Calculated properties

Within rVV10, orthorhombic Sb₂S₃ (antimony sulfide) [#31] (remark: without LO-TO splitting) is found to have a highest-frequency Γ mode without LO–TO splitting of 296 cm-1. monoclinic Ag₃As₁₁ (silver arsenide) [#8] ((001) plane strained biaxially by +1%) was studied in DFT-HSE06, where its mean atomic volume equals 25.6 Å³/atom.